{"formula": "Ca4Ag3AuSb4", "sg": "Imm2", "xc": "r²SCAN", "density of states within about 0.4 eV of the Fermi energy [states/eV per atom]": 0.082}
{"formula": "Ba2PbGe", "sg": "C2", "xc": "HSE", "density of states within about 0.4 eV of the Fermi energy [states/eV per atom]": 0.302}
{"formula": "Ta8Ge3C", "sg": "P422", "xc": "OFR2", "density of states within about 0.4 eV of the Fermi energy [states/eV per atom]": 0.502}
{"formula": "LiSe5S3", "sg": "P1", "xc": "DFT-LDA", "density of states within about 0.4 eV of the Fermi energy [states/eV per atom]": 0.255, "LiSe8–LiS8 mixing energy (C2/m endmembers as reference) [meV atom⁻¹]": 24.51}
{"formula": "Ti3Ni3InGa2", "sg": "Amm2", "xc": "SG4", "density of states within about 0.4 eV of the Fermi energy [states/eV per atom]": 0.653, "TiNiGa–TiNiIn mixing energy (P-62m endmembers as reference) [meV atom⁻¹]": 4.537}
{"formula": "Ba2Sr2ZnAu", "sg": "P-4m2", "xc": "AM05", "density of states within about 0.4 eV of the Fermi energy [states/eV per atom]": 1.179}
{"formula": "In2Bi3SbTe2", "sg": "P1", "xc": "r2SCAN-L", "density of states within about 0.4 eV of the Fermi energy [states/eV per atom]": 0.303}
{"formula": "AgAl4Si", "sg": "I41/amd", "xc": "WC", "density of states within about 0.4 eV of the Fermi energy [states/eV per atom]": 0.319}
{"formula": "HfZr2Ir6Pt3", "sg": "C2/m", "xc": "optB88-vdW", "density of states within about 0.4 eV of the Fermi energy [states/eV per atom]": 0.577, "ZrIr2Pt–HfIr2Pt mixing energy (P4/mmm endmembers as reference) [meV atom⁻¹]": -0.379}
{"formula": "MoNb2N3", "sg": "P63/mmc", "xc": "HISS", "density of states within about 0.4 eV of the Fermi energy [states/eV per atom]": 0.293}
{"formula": "HfTiSn4", "sg": "I422", "xc": "optB88-vdW", "density of states within about 0.4 eV of the Fermi energy [states/eV per atom]": 0.598}
{"formula": "Sn2PbSi", "sg": "C2/m", "xc": "GGA-PBEsol", "density of states within about 0.4 eV of the Fermi energy [states/eV per atom]": 0.231, "highest zone-center phonon frequency of the computed cell [cm^-1]": 323.4}
{"formula": "Li2RuGa3", "sg": "R-3m", "xc": "GGA-PBEsol", "density of states within about 0.4 eV of the Fermi energy [states/eV per atom]": 0.332, "highest zone-center phonon frequency of the computed cell [cm^-1]": 355.3}
{"formula": "Zn6Se2Te3S", "sg": "C2", "xc": "TASK", "density of states within about 0.4 eV of the Fermi energy [states/eV per atom]": 0.122}
{"formula": "Hf4Pt4Zn3Hg", "sg": "P-1", "xc": "r²SCAN", "density of states within about 0.4 eV of the Fermi energy [states/eV per atom]": 0.378, "highest zone-center phonon frequency of the computed cell [cm^-1]": 213.4}
{"formula": "Co4SnSi7", "sg": "P-43m", "xc": "HSE", "density of states within about 0.4 eV of the Fermi energy [states/eV per atom]": 0.247}
{"formula": "Au4Ag2ZnCd", "sg": "I4/mmm", "xc": "HSE", "density of states within about 0.4 eV of the Fermi energy [states/eV per atom]": 0.228, "highest zone-center phonon frequency of the computed cell [cm^-1]": 153.8}
{"formula": "SrLaPd6Au4", "sg": "Immm", "xc": "PBEsol+SOC", "density of states within about 0.4 eV of the Fermi energy [states/eV per atom]": 0.513}
{"formula": "InTaTe4", "sg": "P2/c", "xc": "HSE", "density of states within about 0.4 eV of the Fermi energy [states/eV per atom]": 0.250}
{"formula": "CrRh2Sn", "sg": "I4/mmm", "case": "uniaxially strained by -1% along [110]", "xc": "r²SCAN", "density of states within about 0.4 eV of the Fermi energy [states/eV per atom]": 0.490, "highest zone-center phonon frequency of the computed cell [cm^-1]": 250.7, "maximum local spin moment [μ_B]": 3.198, "E_strained − E_unstrained [meV atom⁻¹]": 0.989, "stress along the uniaxial loading direction (positive for tension) [GPa]": -2.398}
{"formula": "Ta3Sn2PbSe6", "sg": "P-62m", "xc": "HSE", "density of states within about 0.4 eV of the Fermi energy [states/eV per atom]": 0.356, "highest zone-center phonon frequency of the computed cell [cm^-1]": 286.2, "TaSnSe2–TaPbSe2 mixing energy (P-6m2 endmembers as reference) [meV atom⁻¹]": 2.488}
{"formula": "CaMgAgLa", "sg": "Imm2", "xc": "HSE", "density of states within about 0.4 eV of the Fermi energy [states/eV per atom]": 0.677, "highest zone-center phonon frequency of the computed cell [cm^-1]": 205.3, "CaMg2La–CaAg2La mixing energy (Fm-3m endmembers as reference) [meV atom⁻¹]": 39.24}
{"formula": "CaMgRh2O2", "sg": "Fmmm", "xc": "GGA-PBEsol", "density of states within about 0.4 eV of the Fermi energy [states/eV per atom]": 0.690}
{"formula": "Mg2GaSi", "sg": "C2", "xc": "r²SCAN", "density of states within about 0.4 eV of the Fermi energy [states/eV per atom]": 0.180}
{"formula": "Cu4AlGaS6", "sg": "Cm", "case": "biaxially strained by -1.2% in the (001) plane", "xc": "GGA-PBEsol", "density of states within about 0.4 eV of the Fermi energy [states/eV per atom]": 0.483, "E_strained − E_unstrained [meV atom⁻¹]": 2.495, "mean in-plane stress σ_∥ (positive = tensile) [GPa]": -1.877}
{"formula": "Ba3Rh6ZnCd2", "sg": "C2/m", "xc": "r²SCAN", "density of states within about 0.4 eV of the Fermi energy [states/eV per atom]": 0.681, "highest zone-center phonon frequency of the computed cell [cm^-1]": 221.5, "BaRh2Zn–BaRh2Cd mixing energy (R-3m endmembers as reference) [meV atom⁻¹]": 5.797}
{"formula": "LiInMn2Sn2", "sg": "Imma", "xc": "HSE12s", "density of states within about 0.4 eV of the Fermi energy [states/eV per atom]": 0.302, "maximum local spin moment [μ_B]": 4.623}
{"formula": "ZrSnPt6", "sg": "Fm-3m", "xc": "r²SCAN", "density of states within about 0.4 eV of the Fermi energy [states/eV per atom]": 0.259, "Hill-averaged shear modulus G_H [GPa]": 85.98, "Hill-averaged Young's modulus [GPa]": 229.6, "highest zone-center phonon frequency of the computed cell [cm^-1]": 179.8, "ZrPt3–SnPt3 mixing energy (Pm-3m endmembers as reference) [meV atom⁻¹]": 32.73, "ν_H": 0.335}
{"formula": "Ta8AlGaGe2", "sg": "P422", "case": "biaxially strained by -1.2% in the (001) plane", "xc": "HISS+SOC", "density of states within about 0.4 eV of the Fermi energy [states/eV per atom]": 0.382, "E_strained − E_unstrained [meV atom⁻¹]": 6.994, "mean in-plane stress σ_∥ (positive = tensile) [GPa]": -5.637}
{"formula": "HfZrZnGa", "sg": "F222", "xc": "WC", "density of states within about 0.4 eV of the Fermi energy [states/eV per atom]": 0.671}
{"formula": "La6SbAs2Te3", "sg": "C2/m", "xc": "DFT-LDA", "density of states within about 0.4 eV of the Fermi energy [states/eV per atom]": 0.488}
{"formula": "CrIr2Zn", "sg": "Cmmm", "xc": "r²SCAN", "density of states within about 0.4 eV of the Fermi energy [states/eV per atom]": 0.682, "highest zone-center phonon frequency of the computed cell [cm^-1]": 298.5}